First-principles data

We ran PET-OMat-S (machine-learned potential) on monoclinic RuCo2NiSi8 (space group P2/m) (biaxially strained by +1% in the (001) plane, cell otherwise fixed) and found that its energy relative to the unstrained cell is 3.192 meV/atom and its mean in-plane stress, positive in tension is 3.679 GPa. When romarchite (stannous oxide) (+1.6% isotropic strain within the (001) plane) is calculated with LDA, the energy relative to the unstrained cell is 4.868 meV/atom and the mean in-plane stress, positive in tension is 2.907 GPa. We ran PET-OMat-S (machine-learned potential) on orthorhombic sodium metagermanate (space group Cmc21) (-1.5% isotropic strain within the (001) plane) and found that its energy relative to the unstrained cell is 2.280 meV/atom and its mean in-plane stress, positive in tension is -1.708 GPa. We ran PBEsol on Ba3ZrRu2O9 (space group P63/mmc) (-3.6% biaxial strain in the (0001) plane) (remark: doubtful) and found that its energy relative to the unstrained cell is 31.79 meV/atom. We ran EAM (force field) on tetragonal FeCo6Pt (space group P4/mmm) (biaxially strained by +1.5% in the (110) plane, cell otherwise fixed) and found that its energy relative to the unstrained cell is 6.049 meV/atom and its mean in-plane stress, positive in tension is 5.434 GPa. We ran PBE on tetragonal K2HgTiTe4 (space group I-42m) (-3% isotropic strain within the (001) plane) and found that its energy relative to the unstrained cell is 7.433 meV/atom and its mean in-plane stress, positive in tension is -1.153 GPa. When a sheet of SnSb2S2Te2 (+1% biaxial strain in its plane) is calculated with PBE, the energy relative to the unstrained cell is 1.196 meV/atom and the mean in-plane stress, positive in tension is 0.954 N/m. When orthorhombic Na4TiP2O9 (space group Cmme) (strained +2.25% in shear between [010] and [100]) is calculated with r2SCAN, the energy relative to the unstrained cell is 0.069 meV/atom and the shear stress is 0.212 GPa. We ran MACE-MPA-0 (machine-learned potential) on orthorhombic InAlPSb (space group Pmm2) (strained +3% in shear between [010] and [100]) and found that its energy relative to the unstrained cell is 1.282 meV/atom and its shear stress is 0.499 GPa. When 2H-lead diiodide (biaxially strained by -3.6% in the (0001) plane, cell otherwise fixed) is calculated with SevenNet-l3i5+D3(BJ) (machine-learned potential), the energy relative to the unstrained cell is 11.74 meV/atom and the mean in-plane stress, positive in tension is -1.374 GPa. We ran PBE on CdZnTe2 (space group P3m1) (+1.5% uniaxial strain along [11-20]) and found that its energy relative to the unstrained cell is 0.838 meV/atom and its uniaxial stress, positive in tension is 0.621 GPa. When HfZrCo6B (space group P4mm) (-3.6% biaxial strain in the (100) plane) is calculated with PET-OMat-S (machine-learned potential), the energy relative to the unstrained cell is 39.58 meV/atom and the mean in-plane stress, positive in tension is -15.61 GPa. When a nanosheet of molybdenum(IV) selenide (uniaxially strained in-plane by -1.2%, normal to a shortest lattice vector) is calculated with GFN1-xTB (tight binding), the energy relative to the unstrained cell is 1.113 meV/atom and the uniaxial stress, positive in tension is -0.925 N/m. When rhombohedral Ga2InAl2N5 (space group R3m) (-2% isotropic strain within the (0001) plane) is calculated with LDA, the energy relative to the unstrained cell is 14.97 meV/atom and the mean in-plane stress, positive in tension is -13.11 GPa. When cubic lead metagermanate (space group Pm-3m) (uniaxially strained by -1% along [001]) is calculated with vdW-DF-cx, the energy relative to the unstrained cell is 0.795 meV/atom and the uniaxial stress, positive in tension is -2.157 GPa. When rhombohedral In3GaSe2S2 (space group R3m) (+3% isotropic strain within the (0001) plane) is calculated with MACE-MPA-0+D3(BJ) (machine-learned potential), the energy relative to the unstrained cell is 14.62 meV/atom and the mean in-plane stress, positive in tension is 2.715 GPa.